Calculations on near-interfacial oxygen vacancy in the Al2SiO5/GaN(0001) system (2.4 Å into the amorphous Al2SiO5 from interface 1, the Ga face, (0001), of GaN against Al2SiO5, total charge 0, reaction: Si-Si + H2 → Si-H + H-Si) with RPBE (remark: one path at one site in one model; not checked against measurements) yield an apparent activation energy relative to the separated neutral site and gas-phase H2 of 2.10 eV and a FS energy referenced to the separated reactants, neutral site and gas-phase H2 of -0.04 eV.
With r2SCAN, we obtain for an intact Si–N bond near the interface between Si3N4 and Si(001) (1.8 Å into the amorphous Si3N4 from interface 1, total charge 0, reaction: among the atoms of Si-N + H2, a step that breaks H-H and forms Si-H, Si-H and N-H) (remark: one path at one site in one model; a more direct path may be much lower; not checked against measurements) an apparent activation energy relative to the separated neutral site and gas-phase H2 of 1.85 eV.